Task: estimate the GGA-PBEsol result for ZrNbSi4 (#22).
Answer: density of states within about 0.2 eV of the Fermi level 0.229 states/eV per atom

Q: What does GGA-PBEsol give for ordered Ge1.5Si0.5C (#156) (at 4 GPa)?
A: The density of states within about 0.2 eV of the Fermi level is 0.273 states/eV per atom.

Task: estimate the GGA-PBEsol result for fcc titanium.
Answer: density of states within about 0.2 eV of the Fermi level 1.659 states/eV per atom, mean Fermi velocity 3.539 10⁵ m/s, shear modulus (Hill average) 37.82 GPa, Young's modulus (Hill average) 102.4 GPa, elastic constant C11 142.7 GPa and elastic constant C12 103.3 GPa
Experimentally, Ti (P63/mmc) has a Young's modulus of 120 GPa (polycrystal, 99.4 wt.% purity). Experimentally, Ti (alpha, hcp, P63/mmc) has a shear modulus of 44 GPa (commercially pure).

Task: estimate the AM05 result for K2CuFeF6 (#123).
Answer: density of states within about 0.2 eV of the Fermi level 0.425 states/eV per atom, spin polarisation near the Fermi level -59.09 % and largest spin moment on one atom 3.903 μB

Q: What does GGA-PBE give for HfSiGe2 (#115)?
A: The density of states within about 0.2 eV of the Fermi level is 0.447 states/eV per atom and the mean Fermi velocity is 3.132 10⁵ m/s.

Task: estimate the LDA result for rock-salt ScS (Fm-3m).
Answer: density of states within about 0.2 eV of the Fermi level 0.479 states/eV per atom and mean Fermi velocity 7.839 10⁵ m/s

Q: What does PBE+D3(BJ) give for ordered FeS0.25Te0.75 (#107) (at 3 GPa)?
A: The density of states within about 0.2 eV of the Fermi level is 0.674 states/eV per atom, the spin polarisation near the Fermi level is 9.57 % and the largest spin moment on one atom is 1.832 μB.

Task: estimate the WC result for NbW3Mo2 (#38) (+2.25% uniaxial strain along [010], other dimensions held) (remark: doubtful: the k-mesh, or the interpolation on it, may be too coarse).
Answer: density of states within about 0.2 eV of the Fermi level 0.456 states/eV per atom